Calculated properties

| compound | symmetry | functional | barrier to sliding [meV/Å²] | barrier to sliding, at the harder gap if there are two [meV/Å²] |
|---|---|---|---|---|
| Y2NBrF | P-3m1 | r²SCAN+D4 | 0.77 | 0.77 |